crystal & case & functional & E$_{sol}$(Tc_Nb) [eV] & heat of solution of technetium on the niobium sublattice at the solubility limit [eV] & volume change per Tc atom substituting for Nb [Å3] & Tc–vacancy binding energy for Tc on the Nb site [eV] \\
\hline
delta′-NbN & Tc as a dilute alloying solute & r2SCAN & 1.74 & 1.74 & -1.7 & 0.27 \\